Simulation summary

gaseous GeBr2, name: dibromogermylene | ωB97M-V//ωB97X-D3(BJ) (remark: not checked against measurements) | IP_ad 9.64 eV | vertical electron affinity EA_v 1.35 eV | adiabatic EA 1.62 eV | anion VDE 1.81 eV
gaseous AlMe2(nBu), name: butyldimethylaluminium | r2SCAN-D4//ωB97X-D3(BJ) | IP_ad 7.86 eV
gaseous CHF2Cl, name: chlorodifluoromethane | ωB97M-V//ωB97X-D3(BJ) (remark: may be wrong, to judge by measurements) | IP_ad 11.87 eV
gaseous hfac, name: the neutral radical of the hexafluoroacetylacetonato ligand | PBE0-D3(BJ)//ωB97X-D3(BJ) (remark: not checked against measurements; the ion is at best metastable) | IE_ad (rearranged cation structure) 10.04 eV
gaseous TaCl5(NHMe2), name: pentachloro(dimethylamine)tantalum | ωB97M-V//ωB97X-D3(BJ) (remark: not checked against measurements) | first adiabatic ionization energy (cation fragmented but still loosely held together) 9.02 eV | vertical electron affinity EA_v 2.11 eV | adiabatic EA 2.44 eV | anion VDE 2.71 eV
gaseous SF5Cl, name: chloropentafluorosulfur | B2GP-PLYP-D3(BJ)//ωB97X-D3(BJ) | IP_ad 11.81 eV | adiabatic EA 2.66 eV
gaseous CClI3, name: chlorotriiodomethane | r2SCAN-D4//ωB97X-D3(BJ) (remark: not checked against measurements) | IE_ad (rearranged cation structure) 8.83 eV | vertical electron affinity EA_v 1.65 eV | adiabatic EA 2.30 eV | anion VDE 2.79 eV
gaseous CH3Br, name: bromomethane | r2SCAN-D4//ωB97X-D3(BJ) | IP_ad 10.27 eV
gaseous SnCl(thf), name: chloro(tetrahydrofuran)tin | ωB97M-V//ωB97X-D3(BJ) (remark: not checked against measurements) | IP_ad 5.88 eV
gaseous ReCl5, name: rhenium pentachloride | ωB97M-V//ωB97X-D3(BJ) (remark: not checked against measurements) | IP_ad 9.64 eV | vertical electron affinity EA_v 3.48 eV | adiabatic EA 4.06 eV
gaseous GeCl2(NEtMe), name: dichloro(ethylmethylamido)germanium | ωB97M-V//ωB97X-D3(BJ) (remark: not checked against measurements; the ion is at best metastable) | IP_ad 7.29 eV
gaseous GaI, name: gallium monoiodide | ωB97M-V//ωB97X-D3(BJ) (remark: not checked against measurements; the ion may have a lower form) | IP_ad 9.08 eV
gaseous IrOBr4, name: tetrabromooxoiridium | B2GP-PLYP-D3(BJ)//ωB97X-D3(BJ) (remark: not checked against measurements) | IE_ad (rearranged cation structure) 9.11 eV | vertical electron affinity EA_v 3.62 eV | adiabatic EA 4.34 eV
gaseous SiHI2, name: diiodosilyl radical | ωB97M-V//ωB97X-D3(BJ) | IP_ad 7.34 eV
gaseous BCl2(NEt2), name: dichloro(diethylamino)borane | r2SCAN-D4//ωB97X-D3(BJ) (remark: not checked against measurements) | IP_ad 8.60 eV
gaseous Rh, name: rhodium atom | ωB97M-V//ωB97X-D3(BJ) (remark: not checked against measurements; a ground state's spin is unsure; an atom's spin-orbit lowering may be too small) | IP_ad 7.11 eV